Calculated properties

When rhombohedral PbLiBr3 (R3c) is calculated with r²SCAN+rVV10, the net spin moment is 0.00 μ_B/atom.